First-principles data

FH2La (P6/mmm), +0.8% [11-20] uniaxial strain
functional: WC
strain energy Es: 0.267 meV/atom
tension-positive uniaxial stress: 0.796 GPa

O6SnSr2Ti (I4/m), (100) in-plane biaxial strain of -4.5%, no out-of-plane cell relaxation
functional: optB88-vdW
strain energy Es: 70.73 meV/atom
avg. in-plane stress (+ = tension): -21.68 GPa

monoclinic lanthanum orthoniobate, (010)-plane biaxial strain: +0.5%
functional: PBEsol
strain energy Es: 0.520 meV/atom
avg. in-plane stress (+ = tension): 1.325 GPa

S4TiZr (P-3m1), (0001)-plane biaxial strain: +2.4%
functional: CHGNet 0.3.0+D3(BJ) (machine-learned potential)
strain energy Es: 8.383 meV/atom
avg. in-plane stress (+ = tension): 3.291 GPa

CrMo6N8W (Pm), (001)-plane biaxial strain: +1%
functional: PET-OMat-S (machine-learned potential)
strain energy Es: 3.957 meV/atom
avg. in-plane stress (+ = tension): 6.307 GPa

AlGa3O6 (Cm), (001) in-plane biaxial strain of +3%, no out-of-plane cell relaxation
functional: LDA
strain energy Es: 22.34 meV/atom
avg. in-plane stress (+ = tension): 11.31 GPa

Mo4GaTe8 (F-43m), +2% biaxial strain in the (001) plane
functional: PET-OMat-S (machine-learned potential)
strain energy Es: 6.987 meV/atom
avg. in-plane stress (+ = tension): 2.107 GPa

Cd2S3Zn (C2), (001)-plane biaxial strain: +2%
functional: Stillinger-Weber (force field)
strain energy Es: 6.579 meV/atom
avg. in-plane stress (+ = tension): 2.272 GPa